Relaxed structures from a DFT study of Hf on Si's site at the 90° Shockley partial in Si (Fd-3m)

They can include metastable forms and reference structures, such as a clean host or a free molecule. Learned potentials proposed many of the starting structures, and made any amorphous part.

The defect in the dipole's cell (HfSi575, charge -1, net moment 1 μB), relaxed in r2SCAN:
576
Lattice="18.8433 -18.9121 -0.0004 21.0148 18.9121 -0.0003 0 0 15.3992" pbc="T T T"
Si 16.53 -15.371 0.047
Si 16.442 -13.009 0.023
Si 23.083 -12.993 0.042
Si 18.658 -12.216 0.026
Si 25.255 -12.157 0.042
Si 11.921 -9.873 0.016
Si 25.223 -9.824 0.001
Si 7.474 -6.664 0.039
Si 9.704 -5.794 0.038
Si 35.329 2.725 0.032
Si 30.705 3.324 0.011
Si 30.702 5.753 0.025
Si 32.932 6.635 0.021
Si 26.252 9.052 0.006
Si 28.493 9.848 0.02
Si 21.755 12.204 0.02
Si 17.338 12.993 0.016
Si 23.971 12.99 0.035
Si 21.012 -16.155 0.077
Si 9.696 -3.377 0.061
Si 5.072 -2.753 0.09
Si 31.728 -2.733 0.055
Si 37.91 -0.398 0.107
Si 2.499 0.4 0.147
Si 35.62 0.36 0.08
Si 8.649 2.898 0.128
Si 4.343 3.566 0.09
Si 17.253 15.335 0.05
Si 23.877 15.351 0.066
Si 19.422 16.16 0.054
Si 4.751 -0.396 0.235
Si 31.007 -0.473 0.534
Si 9.096 0.62 0.525
Si 11.361 0.631 1.428
Si 28.905 -0.643 1.656
Si 15.737 -0.396 1.716
Si 13.144 -3.477 1.827
Si 15.442 -2.743 1.835
Si 22.369 -0.388 1.842
Si 17.996 0.396 1.8
Si 24.613 0.406 1.841
Si 18.278 2.747 1.838
Si 11.775 2.914 1.79
Si 13.989 3.601 1.814
Si 13.088 -13.029 1.947
Si 15.313 -12.218 1.943
Si 21.937 -9.853 1.924
Si 15.289 -9.847 1.918
Si 28.519 -9.791 1.881
Si 17.519 -9.06 1.916
Si 10.81 -9.036 1.942
Si 24.131 -9.049 1.922
Si 30.732 -6.776 1.88
Si 17.55 -6.697 1.884
Si 24.143 -6.71 1.894
Si 13.079 -5.859 1.876
Si 19.781 -5.904 1.887
Si 26.344 -5.947 1.88
Si 32.898 -5.929 1.915
Si 26.392 -3.619 1.864
Si 32.846 -3.584 1.936
Si 19.886 -3.545 1.86
Si 28.598 -2.941 1.852
Si 22.118 -2.741 1.868
Si 24.954 2.749 1.876
Si 20.516 3.546 1.864
Si 27.255 3.486 1.885
Si 14.05 5.941 1.854
Si 20.627 5.905 1.884
Si 27.329 5.862 1.911
Si 29.592 6.619 1.938
Si 16.252 6.72 1.863
Si 22.862 6.693 1.901
Si 9.686 6.805 1.87
Si 29.606 9.024 1.946
Si 16.27 9.069 1.885
Si 22.897 9.057 1.921
Si 11.902 9.819 1.878
Si 18.476 9.848 1.909
Si 25.13 9.839 1.935
Si 18.44 12.198 1.934
Si 20.638 12.998 1.945
Si 17.693 -16.149 1.974
Si 19.889 -15.355 1.99
Si 19.782 -13 1.956
Si 21.979 -12.205 1.959
Si 10.824 -6.63 1.95
Si 6.319 -5.892 1.968
Si 6.248 -3.519 2.003
Si 34.995 -2.753 1.971
Si 8.468 -2.652 2.02
Si 39.035 0.405 2.006
Si 31.948 2.662 1.978
Si 5.442 2.768 2.025
Si 34.176 3.511 1.961
Si 7.568 3.663 2.039
Si 7.508 5.995 1.972
Si 25.107 12.21 1.958
Si 20.541 15.354 1.972
Si 22.738 16.146 1.993
Si 1.425 -0.403 2.053
Si 34.6 -0.41 2.065
Si 5.816 0.42 2.186
Si 32.303 0.319 2.267
Si 8.093 -0.313 2.381
Si 12.369 -0.305 3.426
Si 28.028 0.311 3.649
Si 14.659 0.407 3.61
Si 12.021 -2.648 3.743
Si 19.078 -0.398 3.738
Si 25.739 -0.398 3.725
Si 14.991 2.752 3.733
Si 10.772 3.763 3.74
Si 18.637 -9.842 3.845
Si 14.167 -9.051 3.839
Si 20.85 -9.049 3.845
Si 27.419 -9.047 3.811
Si 14.194 -6.67 3.807
Si 20.879 -6.691 3.816
Si 27.42 -6.728 3.805
Si 29.639 -6.048 3.802
Si 16.447 -5.903 3.803
Si 23.092 -5.888 3.817
Si 29.646 -3.746 3.782
Si 16.545 -3.54 3.767
Si 23.194 -3.532 3.794
Si 18.805 -2.75 3.781
Si 25.416 -2.744 3.786
Si 21.337 0.403 3.78
Si 28.396 2.661 3.795
Si 21.606 2.755 3.79
Si 17.211 3.548 3.76
Si 23.87 3.538 3.81
Si 17.316 5.907 3.788
Si 23.969 5.902 3.827
Si 10.778 6.069 3.783
Si 19.535 6.697 3.809
Si 26.226 6.665 3.843
Si 12.995 6.751 3.784
Si 12.996 9.074 3.805
Si 19.568 9.053 3.832
Si 21.784 9.847 3.846
Si 15.191 9.856 3.815
Si 15.159 12.193 3.832
Si 21.009 -16.154 3.924
Si 16.567 -15.347 3.897
Si 16.461 -12.988 3.872
Si 23.083 -12.993 3.891
Si 18.675 -12.202 3.876
Si 25.254 -12.158 3.891
Si 11.929 -9.854 3.866
Si 25.223 -9.824 3.851
Si 7.473 -6.661 3.889
Si 9.703 -5.794 3.887
Si 9.694 -3.377 3.911
Si 31.782 -2.875 3.899
Si 5.072 -2.751 3.938
Si 37.996 -0.392 3.934
Si 35.759 0.412 3.922
Si 35.374 2.764 3.89
Si 30.734 3.394 3.876
Si 4.341 3.567 3.938
Si 30.716 5.803 3.874
Si 32.952 6.661 3.872
Si 26.254 9.047 3.86
Si 28.492 9.853 3.871
Si 21.753 12.207 3.868
Si 17.343 12.999 3.858
Si 23.97 12.993 3.884
Si 17.251 15.349 3.887
Si 23.877 15.354 3.914
Si 19.43 16.158 3.899
Si 2.495 0.401 3.991
Si 8.647 2.9 3.977
Si 4.748 -0.394 4.081
Si 31.352 -0.598 4.253
Si 9.091 0.621 4.376
Si 11.356 0.632 5.278
Si 29.177 -0.598 5.462
Si 15.735 -0.395 5.561
Si 17.993 0.4 5.642
Si 11.772 2.914 5.64
Si 28.518 -9.792 5.733
Si 30.73 -6.768 5.74
Si 17.558 -6.688 5.733
Si 24.167 -6.687 5.744
Si 13.081 -5.856 5.727
Si 19.79 -5.897 5.736
Si 26.374 -5.912 5.728
Si 26.447 -3.571 5.711
Si 13.143 -3.475 5.677
Si 19.899 -3.538 5.709
Si 28.668 -2.878 5.697
Si 15.442 -2.741 5.683
Si 22.138 -2.736 5.719
Si 22.453 -0.39 5.696
Si 24.745 0.384 5.707
Si 24.99 2.737 5.729
Si 18.277 2.751 5.685
Si 20.516 3.547 5.71
Si 27.296 3.456 5.746
Si 13.985 3.603 5.664
Si 14.048 5.943 5.703
Si 20.626 5.905 5.732
Si 16.252 6.717 5.716
Si 22.86 6.696 5.748
Si 9.684 6.804 5.721
Si 16.273 9.063 5.741
Si 11.898 9.825 5.734
Si 17.706 -16.14 5.831
Si 19.901 -15.347 5.843
Si 13.109 -13 5.8
Si 19.791 -12.991 5.808
Si 15.333 -12.2 5.794
Si 21.987 -12.195 5.81
Si 15.299 -9.832 5.769
Si 21.949 -9.841 5.775
Si 17.529 -9.05 5.766
Si 10.814 -9.029 5.795
Si 24.144 -9.031 5.772
Si 10.825 -6.624 5.801
Si 32.92 -5.981 5.774
Si 6.317 -5.889 5.819
Si 32.868 -3.656 5.802
Si 35.004 -2.765 5.815
Si 31.997 2.698 5.804
Si 34.213 3.547 5.812
Si 27.346 5.845 5.765
Si 7.507 5.995 5.823
Si 29.599 6.635 5.793
Si 29.607 9.035 5.796
Si 22.896 9.059 5.769
Si 25.128 9.842 5.784
Si 18.475 9.852 5.757
Si 18.442 12.205 5.781
Si 25.106 12.213 5.807
Si 20.641 12.999 5.795
Si 20.544 15.355 5.822
Si 22.741 16.149 5.843
Si 6.247 -3.517 5.853
Si 8.467 -2.651 5.87
Si 1.438 -0.4 5.907
Si 34.776 -0.4 5.874
Si 32.563 0.387 5.911
Si 39.057 0.414 5.865
Si 5.438 2.768 5.876
Si 7.566 3.663 5.889
Si 5.811 0.42 6.036
Si 8.088 -0.313 6.231
Si 12.367 -0.304 7.275
Si 14.657 0.408 7.456
Si 16.547 -3.538 7.614
Si 23.215 -3.523 7.642
Si 18.807 -2.749 7.625
Si 25.446 -2.735 7.641
Si 12.02 -2.647 7.593
Si 19.081 -0.397 7.569
Si 25.9 -0.407 7.613
Si 28.32 0.271 7.583
Si 21.342 0.403 7.599
Si 14.991 2.753 7.581
Si 21.609 2.755 7.631
Si 17.211 3.549 7.61
Si 23.874 3.538 7.647
Si 10.77 3.762 7.59
Si 17.315 5.908 7.642
Si 10.777 6.068 7.633
Si 12.994 6.75 7.634
Si 16.466 -12.983 7.726
Si 23.085 -12.989 7.743
Si 18.679 -12.198 7.728
Si 25.257 -12.152 7.742
Si 11.934 -9.846 7.718
Si 18.641 -9.838 7.696
Si 25.227 -9.817 7.702
Si 14.172 -9.045 7.691
Si 20.855 -9.044 7.695
Si 27.424 -9.034 7.661
Si 7.472 -6.658 7.739
Si 14.196 -6.666 7.657
Si 20.886 -6.685 7.664
Si 27.427 -6.711 7.658
Si 29.643 -6.005 7.66
Si 16.449 -5.901 7.653
Si 23.102 -5.881 7.666
Si 9.703 -5.792 7.738
Si 29.649 -3.689 7.662
Si 31.807 -2.863 7.725
Si 28.457 2.651 7.669
Si 35.381 2.77 7.749
Si 30.768 3.407 7.717
Si 30.734 5.813 7.715
Si 23.97 5.902 7.669
Si 19.535 6.697 7.656
Si 26.226 6.666 7.684
Si 32.965 6.672 7.725
Si 26.254 9.048 7.704
Si 12.996 9.072 7.656
Si 19.568 9.053 7.679
Si 15.195 9.844 7.675
Si 21.784 9.847 7.695
Si 28.491 9.857 7.721
Si 15.167 12.177 7.702
Si 21.754 12.207 7.72
Si 17.347 12.996 7.709
Si 23.97 12.994 7.734
Si 17.259 15.346 7.734
Si 21.011 -16.152 7.78
Si 16.573 -15.342 7.752
Si 9.693 -3.375 7.761
Si 5.072 -2.751 7.79
Si 31.613 -0.542 7.768
Si 38.02 -0.388 7.798
Si 2.497 0.403 7.85
Si 35.795 0.421 7.8
Si 8.645 2.899 7.827
Si 4.343 3.569 7.791
Si 23.877 15.354 7.765
Si 19.436 16.158 7.751
Si 4.749 -0.394 7.936
Si 9.089 0.62 8.226
Si 11.355 0.631 9.129
Si 15.736 -0.395 9.404
Si 13.143 -3.476 9.526
Si 15.442 -2.742 9.531
Si 22.433 -0.388 9.515
Si 17.995 0.398 9.478
Si 24.713 0.389 9.507
Si 18.278 2.749 9.531
Si 11.772 2.913 9.489
Si 13.986 3.601 9.513
Si 15.33 -12.203 9.648
Si 15.298 -9.835 9.62
Si 21.942 -9.848 9.626
Si 28.518 -9.787 9.582
Si 17.527 -9.052 9.616
Si 10.812 -9.032 9.646
Si 24.136 -9.042 9.624
Si 30.729 -6.76 9.589
Si 17.558 -6.69 9.582
Si 24.152 -6.701 9.597
Si 32.912 -5.959 9.625
Si 13.08 -5.858 9.577
Si 19.789 -5.898 9.584
Si 26.354 -5.934 9.586
Si 26.407 -3.603 9.58
Si 19.898 -3.539 9.552
Si 28.617 -2.93 9.609
Si 22.136 -2.736 9.56
Si 32.549 0.398 9.636
Si 24.981 2.739 9.565
Si 31.99 2.707 9.649
Si 20.517 3.548 9.553
Si 27.284 3.462 9.582
Si 27.342 5.847 9.602
Si 14.049 5.941 9.552
Si 20.627 5.907 9.579
Si 29.596 6.628 9.635
Si 16.252 6.717 9.573
Si 22.862 6.695 9.594
Si 9.685 6.807 9.57
Si 29.606 9.03 9.642
Si 16.272 9.064 9.604
Si 22.896 9.058 9.617
Si 11.899 9.831 9.58
Si 18.477 9.847 9.606
Si 25.129 9.84 9.631
Si 18.444 12.196 9.63
Si 20.641 12.999 9.648
Si 17.699 -16.145 9.69
Si 19.894 -15.351 9.698
Si 13.108 -13.006 9.656
Si 19.786 -12.996 9.661
Si 21.982 -12.201 9.662
Si 10.824 -6.627 9.652
Si 6.317 -5.891 9.671
Si 32.871 -3.627 9.654
Si 6.246 -3.518 9.706
Si 35.014 -2.767 9.662
Si 8.466 -2.651 9.722
Si 29.028 -0.64 9.698
Si 34.756 -0.409 9.718
Si 39.055 0.411 9.739
Si 5.44 2.768 9.727
Si 34.211 3.541 9.674
Si 7.567 3.664 9.74
Si 7.508 5.996 9.673
Si 25.106 12.212 9.656
Si 20.546 15.354 9.675
Si 22.742 16.148 9.695
Si 1.437 -0.401 9.768
Si 5.809 0.42 9.891
Si 8.088 -0.313 10.084
Si 31.003 -0.544 11.061
Si 12.371 -0.305 11.124
Si 14.663 0.407 11.304
Si 12.022 -2.648 11.442
Si 19.07 -0.4 11.409
Si 21.324 0.404 11.43
Si 14.993 2.752 11.43
Si 10.773 3.764 11.44
Si 18.631 -9.85 11.547
Si 14.161 -9.059 11.541
Si 20.845 -9.055 11.546
Si 27.418 -9.044 11.512
Si 14.191 -6.676 11.506
Si 20.872 -6.697 11.516
Si 27.417 -6.724 11.511
Si 29.636 -6.041 11.522
Si 16.444 -5.907 11.501
Si 23.084 -5.894 11.518
Si 29.638 -3.738 11.541
Si 16.543 -3.542 11.462
Si 23.18 -3.54 11.497
Si 18.803 -2.753 11.471
Si 25.395 -2.753 11.502
Si 31.744 -2.776 11.515
Si 25.656 -0.403 11.49
Si 27.908 0.292 11.534
Si 28.367 2.637 11.518
Si 21.603 2.755 11.476
Si 17.214 3.544 11.459
Si 23.867 3.538 11.489
Si 17.318 5.903 11.492
Si 23.969 5.902 11.515
Si 10.778 6.07 11.482
Si 19.536 6.697 11.506
Si 26.226 6.663 11.53
Si 12.996 6.75 11.481
Si 12.997 9.072 11.502
Si 19.569 9.055 11.532
Si 21.785 9.846 11.545
Si 15.186 9.868 11.531
Si 21.009 -16.155 11.631
Si 16.547 -15.363 11.609
Si 16.452 -13.002 11.579
Si 23.083 -12.993 11.593
Si 18.666 -12.21 11.58
Si 25.254 -12.157 11.593
Si 11.924 -9.866 11.568
Si 25.223 -9.824 11.553
Si 7.473 -6.664 11.59
Si 9.703 -5.794 11.588
Si 9.694 -3.377 11.611
Si 5.07 -2.751 11.642
Si 35.353 2.733 11.615
Si 30.713 3.357 11.573
Si 4.341 3.566 11.642
Si 30.704 5.774 11.556
Si 32.938 6.644 11.575
Si 26.254 9.046 11.552
Si 28.493 9.847 11.572
Si 15.149 12.211 11.563
Si 21.754 12.206 11.571
Si 17.346 12.985 11.554
Si 23.97 12.993 11.585
Si 17.267 15.326 11.577
Si 23.875 15.354 11.618
Si 19.434 16.158 11.602
Si 37.974 -0.394 11.652
Si 2.49 0.399 11.711
Si 35.722 0.376 11.69
Si 8.648 2.899 11.677
Si 4.745 -0.395 11.792
Si 9.095 0.62 12.075
Si 11.361 0.631 12.978
Si 15.739 -0.396 13.255
Si 17.999 0.395 13.33
Si 11.775 2.914 13.339
Si 28.518 -9.793 13.432
Si 30.725 -6.786 13.44
Si 17.543 -6.706 13.432
Si 24.152 -6.699 13.446
Si 13.079 -5.86 13.426
Si 19.773 -5.911 13.435
Si 26.354 -5.924 13.434
Si 19.876 -3.55 13.406
Si 26.419 -3.589 13.424
Si 13.144 -3.478 13.376
Si 28.616 -2.849 13.433
Si 15.443 -2.743 13.381
Si 22.106 -2.745 13.414
Si 29.078 -0.543 13.404
Si 22.337 -0.39 13.382
Si 24.565 0.405 13.386
Si 18.28 2.746 13.382
Si 24.948 2.744 13.424
Si 20.517 3.545 13.403
Si 27.254 3.474 13.441
Si 13.989 3.601 13.362
Si 14.05 5.941 13.401
Si 20.628 5.905 13.429
Si 16.254 6.717 13.419
Si 22.863 6.693 13.443
Si 9.685 6.803 13.42
Si 16.272 9.065 13.447
Si 11.902 9.812 13.432
Si 17.693 -16.153 13.537
Si 19.889 -15.356 13.547
Si 13.062 -13.076 13.5
Si 19.783 -13.001 13.51
Si 15.29 -12.243 13.495
Si 21.979 -12.203 13.511
Si 15.278 -9.865 13.469
Si 21.94 -9.85 13.475
Si 17.509 -9.071 13.466
Si 10.809 -9.038 13.495
Si 24.135 -9.041 13.473
Si 10.823 -6.631 13.501
Si 6.319 -5.892 13.519
Si 32.866 -5.885 13.467
Si 32.834 -3.507 13.495
Si 35.041 -2.796 13.509
Si 34.575 -0.502 13.549
Hf 31.831 -0.218 13.486
Si 31.871 2.52 13.49
Si 34.104 3.446 13.512
Si 27.329 5.853 13.46
Si 7.508 5.993 13.523
Si 29.594 6.605 13.49
Si 29.606 9.014 13.495
Si 22.897 9.057 13.467
Si 25.129 9.84 13.48
Si 18.475 9.852 13.459
Si 18.439 12.205 13.485
Si 25.107 12.211 13.505
Si 20.639 12.999 13.498
Si 20.539 15.354 13.528
Si 22.736 16.147 13.547
Si 6.248 -3.519 13.554
Si 8.468 -2.652 13.571
Si 1.413 -0.405 13.624
Si 39.015 0.398 13.594
Si 5.442 2.767 13.576
Si 7.569 3.662 13.589
Si 5.817 0.42 13.739
Si 8.094 -0.313 13.932
Si 12.375 -0.304 14.974
Si 27.85 0.294 15.225
Si 14.668 0.407 15.157
Si 29.641 -3.732 15.334
Si 16.539 -3.545 15.315
Si 23.17 -3.545 15.342
Si 18.797 -2.755 15.328
Si 25.383 -2.759 15.339
Si 12.023 -2.648 15.292
Si 19.052 -0.401 15.279
Si 25.612 -0.407 15.296
Si 21.295 0.408 15.313
Si 14.995 2.752 15.281
Si 21.594 2.757 15.334
Si 17.217 3.543 15.31
Si 10.773 3.763 15.289
Si 17.319 5.902 15.34
Si 10.779 6.068 15.332
Si 12.998 6.745 15.333
Si 18.626 -9.855 15.394
Si 14.158 -9.063 15.389
Si 20.84 -9.059 15.394
Si 27.419 -9.044 15.36
Si 14.189 -6.679 15.356
Si 20.866 -6.701 15.364
Si 27.417 -6.725 15.355
Si 29.636 -6.037 15.355
Si 16.441 -5.91 15.352
Si 23.077 -5.9 15.365
Si 28.35 2.629 15.367
Si 23.855 3.546 15.35
Si 23.964 5.908 15.371
Si 19.538 6.695 15.357
Si 26.22 6.673 15.384
Si 12.999 9.065 15.354
Si 19.569 9.053 15.381
Si 21.786 9.844 15.395
Si 15.183 9.876 15.363
Si 15.141 12.223 15.38
